DFT results

formula	space group	case	functional	contribution of {0001} to the surface area of the equilibrium crystal shape (ECS) [%]
Eu2NF2	P-3m1	face: (0 0 1)	r²SCAN	44
EuCu2Te2	P-3m1	face: (0 0 1)	r2SCAN+rVV10	26
LiIrSe2	P-3m1	face: (0 0 1)	r2SCAN+rVV10	24